First-principles data

| crystal | symmetry | method | remark | net spin moment [μB per atom] | measured |
|---|---|---|---|---|---|
| Zn2NF | Pna21 | r2SCAN meta-GGA | - | 0.00 | - |
| N3 Nb1 O2 Sc1 Ta1 | #36 | r2SCAN meta-GGA | - | 0.00 | - |
| C6 F1 K2 | #164 | r2SCAN meta-GGA | - | 0.00 | - |
| As1 B2 O6 Rb1 | #33 | r2SCAN meta-GGA | - | 0.00 | - |
| Ga3 Li1 S2 Sb2 | #115 | r2SCAN meta-GGA | - | 0.00 | - |
| Rh5Ga5Sb | P3m1 | r2SCAN+rVV10 | - | 0.00 | - |
| Cs2 Mo1 N4 Si1 | #216 | HSE06 hybrid DFT | - | 0.00 | - |
| Au1 In1 Si1 Te4 | #82 | r2SCAN meta-GGA | - | 0.00 | - |
| Fe4 Si2 Ti1 V1 | #123 | r2SCAN meta-GGA | - | 0.00 | - |
| TaSb | P-6m2 | r2SCAN meta-GGA | - | 0.00 | - |
| Cd1 O3 Ti1 | #33 | HSEsol | - | 0.00 | - |
| Al4 Be2 Co1 | #63 | r2SCAN meta-GGA | - | 0.00 | - |
| Be2 Ga1 Ni2 | #139 | r2SCAN meta-GGA | - | 0.00 | - |
| Cd1 Cs2 O4 Ti1 | #29 | r2SCAN+U | - | 0.00 | - |
| Pa1 Ti1 U1 | #191 | r2SCAN meta-GGA | - | 0.00 | - |
| Ba7 Fe2 K1 Nb3 O24 Ti3 | #156 | r2SCAN+U | the magnetic order is undecided | 0.00 | - |
| Cs1 Ir4 O24 Rb3 Ta4 | #149 | r2SCAN meta-GGA | the magnetic order is undecided | 0.00 | - |
| HgAl2GeAs4 | I-42m | r2SCAN+rVV10 | - | 0.00 | - |
| Cs5RbIn2Bi2As2 | Cm | r2SCAN+rVV10 | - | 0.00 | - |
| O4 Pd3 Y1 | #223 | DFT (PBEsol) | - | 0.00 | - |
| spinel CoRh₂O₄ | - | r2SCAN+U | - | 0.00 | - |
| Au2 Li1 Tl1 | #51 | r2SCAN meta-GGA | - | 0.00 | - |
| CaMnSiS4 | Cmcm | r2SCAN meta-GGA | - | 0.00 | - |
| ZnIn2Se4 | I-4 | r2SCAN+rVV10 | - | 0.00 | - |
| LuAG (Lu₃Al₅O₁₂) | - | r2SCAN meta-GGA | - | 0.00 | - |
| Be2 Pd1 Pt1 | #225 | r2SCAN meta-GGA | - | 0.00 | - |
| Al1 O2 Pd1 | #166 | r2SCAN meta-GGA | - | 0.00 | - |
| Au3 Pt1 Sn4 Y4 | #215 | DFT (PBEsol) | - | 0.00 | - |
| LaFeO₃ perovskite | #62 | r2SCAN+U | - | 0.00 | saturation moment per atom 0.0088 μB (orthorhombic perovskite, single crystal, in a saturating field, weak ferromagnetic moment of canted antiferromagnet, bulk) |
| ZrGeO4 | I41/a | r2SCAN meta-GGA | - | 0.00 | - |
| Au7 Ca3 Ge2 Sn2 | #44 | r2SCAN meta-GGA | - | 0.00 | - |
| In5 P6 Tl1 | #157 | r2SCAN+rVV10 | - | 0.00 | - |